First-principles data

ZrVMo2N4 (P2/m) (P2/m order with 22% unlike pairs) was studied in N12, where its DOS within ~0.4 eV of E_F equals 0.431 states/eV per atom.
Within r²SCAN, TaW4ZrN6 (P-6m2) is found to have a DOS within ~0.4 eV of E_F of 0.395 states/eV per atom.
Within rev-vdW-DF2, W2VSnSe8 (P3m1) is found to have a DOS within ~0.4 eV of E_F of 0.542 states/eV per atom, a spin polarization P close to the Fermi level of 18.05 % and a maximum spin magnetic moment on a single atom of 1.029 μ_B.
Within v2-sregTM, Sn2Cu5S7 (C2) (-1.2% (100) biaxial strain) is found to have a DOS within ~0.4 eV of E_F of 0.379 states/eV per atom.
CoPtSe4 (C2/m) was studied in HSEsol, where its DOS within ~0.4 eV of E_F equals 0.242 states/eV per atom.
Within DFT-LDA, ordered Sc2Te0.75Se0.25 (Amm2) is found to have a DOS within ~0.4 eV of E_F of 0.913 states/eV per atom.
Within rev-vdW-DF2, Ag2SbF8 (C2/m) is found to have a DOS within ~0.4 eV of E_F of 0.275 states/eV per atom.
Within rev-vdW-DF2, Zr4S5Se2Te (P3m1) (at 4 GPa) (remark: doubtful: the average over energy may be far from the value at the Fermi level itself, and can even change the other way) is found to have a DOS within ~0.4 eV of E_F of 0.465 states/eV per atom.
Within r2SCAN+D3(BJ), CaCuAuSn2 (P1) is found to have a DOS within ~0.4 eV of E_F of 0.366 states/eV per atom.
Within DFT-LDA, Mg4Au8Al3Si (Pm-3m) is found to have a DOS within ~0.4 eV of E_F of 0.304 states/eV per atom.
Within r²SCAN, V4NO (I41md) is found to have a DOS within ~0.4 eV of E_F of 0.767 states/eV per atom.
Sc2W2BC2 (P1) (+1.6% (001) biaxial strain) was studied in HSE, where its DOS within ~0.4 eV of E_F equals 0.326 states/eV per atom, its E_strain equals 8.626 meV per atom and its mean in-plane stress (negative in compression) equals 6.355 GPa.
Within r²SCAN, ScCu2Ni2In (P-4m2) is found to have a DOS within ~0.4 eV of E_F of 0.639 states/eV per atom.
Within HSE, Ti5Se6Te4 (P-3m1) is found to have a DOS within ~0.4 eV of E_F of 0.285 states/eV per atom.
TaCr3S8 (R-3m) (moments aligned in the same direction) was studied in mBEEF, where its DOS within ~0.4 eV of E_F equals 0.487 states/eV per atom, its spin polarization P close to the Fermi level equals 67.50 % and its maximum spin magnetic moment on a single atom equals 2.897 μ_B.
Within GGA-PBEsol, CrGeAl2 (I4/mmm) (shear strain of +1.8% between the [100] and [001] directions) is found to have a DOS within ~0.4 eV of E_F of 0.569 states/eV per atom, a maximum spin magnetic moment on a single atom of 2.051 μ_B, an E_strain of 0.705 meV per atom and a stress in shear of 0.889 GPa.
Within WC, WTiSn2Se8 (C2/m) is found to have a DOS within ~0.4 eV of E_F of 0.510 states/eV per atom.
Within GGA-PBEsol, Zr4Co3NiSi4 (I-42m) (+1% (001) biaxial strain) is found to have a DOS within ~0.4 eV of E_F of 1.155 states/eV per atom, an E_strain of 2.538 meV per atom and a mean in-plane stress (negative in compression) of 2.684 GPa.
Within r²SCAN, Sr4Ir4Ga2SnGe (I4mm) is found to have a DOS within ~0.4 eV of E_F of 0.456 states/eV per atom.
Within r2SCAN+SOC, HfMo6P4 (P-6m2) is found to have a DOS within ~0.4 eV of E_F of 0.626 states/eV per atom.
Al3B3Sb4As2 (P3m1) was studied in GGA-PBEsol, where its DOS within ~0.4 eV of E_F equals 0.146 states/eV per atom.
Ba3Mn2S6 (I4/mmm) (ferromagnetic (100) sheets with alternating magnetization) was studied in r²SCAN, where its DOS within ~0.4 eV of E_F equals 0.317 states/eV per atom and its maximum spin magnetic moment on a single atom equals 3.752 μ_B.
Within MVS, ordered Ta0.5Nb0.5N (Pm) (Pm ordering, 33% unlike pairs) is found to have a DOS within ~0.4 eV of E_F of 0.113 states/eV per atom.
Ru4NiCu3Al8 (Amm2) was studied in WC, where its DOS within ~0.4 eV of E_F equals 0.351 states/eV per atom.
MnGa2Al6 (P-6) was studied in SOGGA, where its DOS within ~0.4 eV of E_F equals 0.414 states/eV per atom and its energy relative to the P-62m ordering with 0% unlike pairs equals 66.80 meV per atom.
Within r2SCAN+D3(BJ)-ATM, TiWS2Se2 (P-3m1) is found to have a DOS within ~0.4 eV of E_F of 0.249 states/eV per atom.
Nb8Ti3AlMo4 (Pm-3m) was studied in DFT-LDA, where its DOS within ~0.4 eV of E_F equals 1.161 states/eV per atom.
Within GGA-PBEsol, Co6Al5Ga3 (Pm) (Pm order with 58% unlike pairs) is found to have a DOS within ~0.4 eV of E_F of 0.706 states/eV per atom and an energy relative to the Pm ordering with 75% unlike pairs of 2.497 meV per atom.
ZrSn3Se6Te2 (P3m1) was studied in HSE, where its DOS within ~0.4 eV of E_F equals 0.122 states/eV per atom.
Within r2SCAN+rVV10, MnVO4 (Pmc21) is found to have a DOS within ~0.4 eV of E_F of 0.239 states/eV per atom, a spin polarization P close to the Fermi level of 96.85 % and a maximum spin magnetic moment on a single atom of 2.748 μ_B.
ScRhGa (Pnma) was studied in r²SCAN, where its DOS within ~0.4 eV of E_F equals 0.593 states/eV per atom.
Within LAK, HgFeC4N4S4 (I-4) is found to have a DOS within ~0.4 eV of E_F of 0.195 states/eV per atom, a spin polarization P close to the Fermi level of -99.84 % and a maximum spin magnetic moment on a single atom of 3.625 μ_B.